Calculated properties

Task: estimate the PBEsol result for GeSi2O6 [C222, no. 21] (under uniaxial strain of +2% in the [001] direction).
Answer: mean electron mass 0.54 m_e

Q: What does r2SCAN+rVV10 give for YBaPI2 [P-6m2, no. 187] (6 GPa)?
A: The mean electron mass is 1.39 m_e.

Q: What does LDA give for HfSiC2 [P63mc]?
A: The mean electron mass is 0.49 m_e.

Q: What does PBEsol give for LiGaS2 [R-3m, no. 166]?
A: The mean electron mass is 0.44 m_e.